DFT results

Within rev-vdW-DF2, CHCHCHCCH adsorbed on Al-terminated θ-CuAl2(001) is found to have a net Bader charge on the adsorbate of -3.05 e, a work function change on adsorption (one adsorbate per 1.46 nm²) of -0.10 eV and a highest harmonic wavenumber of the adsorbate of 3009 cm-1.
CH2CHCH adsorbed on Rh(211) was studied in rev-vdW-DF2, where its net Bader charge on the adsorbate equals -0.24 e, its work function change on adsorption (one adsorbate per 1.07 nm²) equals -0.41 eV and its highest harmonic wavenumber of the adsorbate equals 3012 cm-1.